Calculated properties

Q: What does DD-r2SCAN give for Ti on Si's site next to a vacancy of C in 4H-SiC (P63mc) (in its lowest form at each charge) (remark: not checked against measurements)?
A: The V_rel (q = +1, E_F = VBM) is 1.0 Å³, the Ω_rel for q = +1 with E_F at the conduction-band minimum is 1.5 Å³, the change in formation energy per unit tensile biaxial strain in the (001) plane for charge state +1 with the Fermi level at the valence band maximum is -63 meV/%, the minimum ∂E_form/∂ε over orientations, uniaxial tension along [100] with lateral relaxation, charge state +1, Fermi level at E_v is -49 meV/% and the formation energy change per unit tensile strain under [100] uniaxial stress, highest value over orientations, q = +1, E_F at the valence band maximum is 23 meV/%.

Task: estimate the PBEsol + harmonic transition-state theory on rescaled r2SCAN geometries and vibrations result for Ar_{i} migration in trigonal Al3Ni2 (P-3m1) (fastest in-plane direction within (001), 1 bar Ar, dilute limit, no compound formation) (remark: not checked against measurements; one saddle of the network is mostly a move of host atoms, with an assumed prefactor; reaching this path from the most stable site may cost more).
Answer: log10 permeability in atoms/(m·s) at 100 °C -82.0, log10 permeability in atoms/(m·s) at 400 °C -38.6 and log10 permeability in atoms/(m·s) at 800 °C -18.5

Task: estimate the r²SCAN result for an O atom (bonded to 2 In and 1 Ga; 3.35 Å from the defect) at an O vacancy holding one H (charge +1; as H on metal; the missing O was bonded to 1 In and 2 Ga; nearest metals Ga at 1.7 Å, Ga at 2.1 Å, In at 2.5 Å, Ga at 3.0 Å and Zn at 3.6 Å) in amorphous 3:2:1 indium-gallium-zinc oxide (remark: not checked against measurements; a learned potential made the glass; without the cell's charged background, about 0.2 eV higher per unit of positive charge; with the core hole its sign may differ).
Answer: initial-state O 1s core-level binding energy shift relative to the O average in the defect-free film 0.07 eV and change in the atom's initial-state O 1s binding energy on introducing the defect -0.11 eV

Task: estimate the PBEsol ΔSCF on r2SCAN geometries result for the Zn-Si pair (Zn_{Al}–Si_{Al}) in AlN (charge 0, atom: Si with 4 N at 1.73 to 1.79 Å, part of the defect) (remark: such values missed their lab check; the frozen core may make Si's shifts 10 to 20% too large).
Answer: Si 2p core-level binding energy shift relative to substitutional Si on the Al site in charge state +1 -0.62 eV

Q: What does LAK on r2SCAN geometries give for a Zn atom (bonded to 4 O; 3.04 Å from the defect) at an O vacancy with one H 3.5 Å away (charge -1; as H on metal; the missing O was bonded to 1 In and 3 Zn; the metals nearest to the vacant site are In at 1.6 Å, Zn at 1.9 Å, Zn at 2.6 Å, Zn at 2.6 Å and Zn at 3.0 Å) in amorphous In-Zn mixed oxide with a molar In-to-Zn ratio of 1:5 (remark: such values missed their lab check; a learned potential made the glass; metals trap two of the electrons, and in HSE06 such forms are almost never as stable as charge +1; includes a lasting rearrangement of the glass)?
A: The C_Q (e²qQ/h) of ⁶⁷Zn is 26.2 MHz.

Q: What does HSE give for H_i near a-Al2O3 on β-Ga2O3(-201) (on the a-Al2O3 side, 4.2 Å from interface 2, bonds: 1 O at charge +1, 2 Al at charge -1) (remark: one site in one model; one charge is only metastable; this method missed its lab check)?
A: The (+1/0) charge transition level above the VBM of β-Ga2O3 is 6.47 eV, the transition level below conduction band of β-Ga2O3 (+1/0) is -2.28 eV, the Fermi level above the amorphous Al2O3 VBM at which charge states +1 and 0 have equal formation energy is 5.76 eV and the E_CBM(a-Al2O3) − ε(+1/0) is -0.32 eV.

Q: What does r²SCAN give for Be on Zr's site in ZrO2 (P42/nmc)?
A: The Bader charge of the Be atom in charge state +2 is 1.77 e.

Q: What does r²SCAN give for a substrate-free layer, 0.56 nm thick, parallel to the (100) plane of orthorhombic PdSi (Pnma) (8 atomic layers thick, terminated on each side by Si 0.97 Å above the next Pd plane before relaxation, current in the [001] direction at 300 K) (remark: not checked against measurements)?
A: The ballistic conductance per width G/W at -0.2 eV relative to the Fermi level is 3.83 G₀/nm, the ballistic conductance per width G/W at -0.1 eV relative to the Fermi level is 3.28 G₀/nm, the ballistic conductance per width G/W at +0.1 eV relative to the Fermi level is 2.11 G₀/nm and the ballistic conductance per width G/W at +0.2 eV relative to the Fermi level is 2.58 G₀/nm.